DFT results

[r2SCAN+rVV10] Sr2Y4Sb3N2 in I4/mmm, tetragonal: absorptive part of the interband relative permittivity at 3 eV = 9.2, absorptive part of the interband relative permittivity at 5 eV = 8.3
[r²SCAN] V4Mo3Ir in P4/mmm, tetragonal: optical dielectric constant (real part, 633 nm) = -1.0, imaginary part of the dielectric function at 633 nm = 32
[r²SCAN] ZrNi2Zn20 in Fd-3m, cubic: electric field gradient (EFG) Vzz at zirconium nuclei = 0.00 ×10²¹ V/m², electric field gradient (EFG) Vzz at nickel nuclei = -3.46 ×10²¹ V/m², asymmetry parameter η of the Ni EFG tensor = 0.00, magnitude of CQ(Ni) = 13.5 MHz, highest nuclear quadrupole resonance frequency of nickel = 6.77 MHz
[r²SCAN] SrIrZn3 in P4/nmm, tetragonal: incompressibility = 68 GPa
[r2SCAN+rVV10] Pb2PuI6 in C2/m, monoclinic: local magnetic moment on Pu = 5.57 μ_B
[r²SCAN] ScRuIrIn in Pmmm: average interband contribution to Im(ε) in the 800–2500 nm range = 17
[r²SCAN] Cs2Cu2CrS4 in P42/mcm, tetragonal: effective valence band density of states (300 K) = 2.3e+19 per cm³, E(VB) − E(VB−1) in the spin channel of the valence-band maximum = 0.00 eV, depth of the opposite-spin valence-band top below the VBM = 0.51 eV
[r2SCAN+rVV10] C8H18Cl2Cu2S2 in P21/c, monoclinic: 3d orbital population per Cu atom (occupied states) = 9.8, occupied Cu 3d band centre relative to the VBM = -1.16 eV, 2p orbital population per C atom (occupied states) = 3.3, 1s orbital population per H atom (occupied states) = 0.7, occupied H 1s band centre relative to the VBM = -6.10 eV, 3p orbital population per S atom (occupied states) = 4.1
[r2SCAN+U] Ba2Cu2VF12 in P-1, triclinic: elastic constant C24 = 14.0 GPa, elastic constant C25 = -3.6 GPa, elastic constant C26 = -14.0 GPa, elastic constant C34 = 2.8 GPa, elastic constant C35 = 3.6 GPa, elastic constant C36 = -3.5 GPa
[r²SCAN] Hf5Ir3 in P63/mcm, hexagonal: R at λ = 450 nm = 53 %, R at λ = 550 nm = 52 %, R at λ = 633 nm = 58 %, R at λ = 650 nm = 58 %
[r2SCAN shifted to the HSE06 gap] BaCu(TeO3)2 in C2/c, monoclinic: direct absorption edge (α = 1 μm⁻¹) = 3.92 eV, calculated E_onset − Eg = 0.00 eV, direct absorption edge (α = 10 μm⁻¹) = 3.94 eV, α_dir(589 nm) = 0.00 per μm, photovoltaic efficiency limit of a 0.5 μm film from direct optical transitions = 0.1 %
[r²SCAN] SrRhZnGa in R3m: magnitude of CQ(Ga) = 56.0 MHz, highest nuclear quadrupole resonance frequency of gallium = 28.0 MHz